According to PBEsol on HSE06 geometries, a cadmium substitutional on gallium in wurtzite GaN in P63mc, #186 (charge 0, spin 1/2, about Cs symmetry, nucleus: Ga with 4 N at 1.93 to 1.94 Å, 1.94 Å from the atom with the most spin, mean of 2 alike) has a C_Q(⁶⁹Ga) of 7.70 MHz and an integrated spin magnetization in the atom's Voronoi volume of 0.000 electrons.